Simulation summary

Q: What does hybrid DFT (HSE06) give for potassium octafluorotantalate (K3TaF8) in P6_3mc?
A: The static permittivity is 6.9.

Task: estimate the hybrid DFT (HSE06) result for chalcopyrite copper indium telluride.
Answer: energy of formation -0.43 eV/atom
When it is measured, the formation enthalpy is -107.1 kJ/mol.

Q: What does r2SCAN+D4 give for Y2GeTe7 in Cmm2?
A: The volume is 30.0 Å³/atom.

Task: estimate the DFT (r2SCAN) result for ordered Sr0.5Ca0.5PdH2 in P4/mmm (species: H2).
Answer: mean energy to give off all its H2 1.21 eV per molecule and mass that it can give off as H2 1.17 %

Q: What does DFT (r2SCAN) give for ZrSb in Cmcm?
A: The spin polarisation of the current, negative for the minority spin is 4 %, the lowest plasma frequency of any direction is 1.91 eV, the highest plasma frequency of any direction is 2.09 eV, the resistivity times mean free path is 32.1 10⁻¹⁶ Ω m², the resistivity times mean free path, along the best axis is 30.3 10⁻¹⁶ Ω m² and the resistivity times mean free path, along the worst axis is 35.3 10⁻¹⁶ Ω m².

Task: estimate the r2SCAN, from the optical spectrum result for Zr2Ag2Tl in I4/mmm.
Answer: plasma energy of the free electrons 4.64 eV

Task: estimate the DFT (r2SCAN) result for CuAl4Sb3Te2 in I-4m2.
Answer: energy of formation -0.33 eV/atom

Q: What does DFT (r2SCAN) give for RbGeBrF3 in Cm?
A: The energy of formation is -2.36 eV/atom.

Task: estimate the DFT (PBEsol) result for Zr3Se4 in Cmmm (wavelength: 633, thickness: 10).
Answer: least plasma energy over polarisations 3.86 eV, reflectance at 633 nm 45 %, plasmonic quality −ε1/ε2 at 633 nm 0.36, lightness L* 65, redness a* 6 and yellowness b* 7

Task: estimate the r2SCAN+rVV10 result for defect chalcopyrite zinc indium telluride.
Answer: density-of-states mass of the electrons 0.15 mₑ, electron mass in the lightest direction 0.14 mₑ, electron mass in the heaviest direction 0.20 mₑ, electrons' distance to the next band at their edge 0.40 eV, density-of-states mass of the holes 1.28 mₑ and hole mass in the lightest direction 0.47 mₑ

Q: What does an independent-particle absorption spectrum (r2SCAN+rVV10, shifted to HSE06's gap) give for zinc phosphorus trisulfide (Zn2P2S6) in C2/m?
A: The birefringence at 589 nm is 0.393, the refractive index at 589 nm is 2.61 and the calculated height of the onset of absorption above the band gap is 0.46 eV.

Q: What does r2SCAN+rVV10 give for ordered Sn0.5Ge0.5Te in Cm?
A: The energy of formation is -0.15 eV/atom.